First-principles data

Calculations on Hf(NH2)Cl2 adsorbed on Hf/N-terminated HfN(100) with rev-vdW-DF2 yield a length of the N–H bond in the adsorbed state of 1.03 Å. With rev-vdW-DF2, we obtain for Ti(NH2)I(ads) on TiN(100) with N/Ti termination a length of the N–H bond in the adsorbed state of 1.02 Å. Calculations on Mo(NH2)Br2 on Mo/N-terminated β-Mo2N(001) with rev-vdW-DF2 (remark: some starts fell apart, so it may be short-lived) yield a length of the N–H bond in the adsorbed state of 1.02 Å.